r²SCAN gives the Σ5 (210)[001] symmetric tilt CSL boundary in L1₂ Al3Sc with Al substituted by Cu (ground-state solute position, one solute per 1.12 nm² of boundary) a shortest Cu–Al interatomic distance involving the solute of 2.45 Å, a shortest Cu–Sc interatomic distance involving the solute of 3.07 Å and an atomic volume of the Cu solute (Voronoi) of 17.2 Å³.
r²SCAN gives the Σ3 (112)[1-10] symmetric tilt CSL boundary in CsCl-type RuAl with Al substituted by Cu (ground-state solute position, one solute per 0.87 nm² of boundary) (remark: a lower, rearranged form isn't counted; the host has moments that may be an artifact) a shortest Cu–Al interatomic distance involving the solute of 2.54 Å, a shortest Cu–Ru interatomic distance involving the solute of 2.56 Å, an atoms-in-molecules (AIM) charge of the Cu solute atom of -0.11 e, a Hirshfeld spin moment of the Cu solute of 0.01 Bohr magnetons and an atomic volume of the Cu solute (Voronoi) of 13.4 Å³.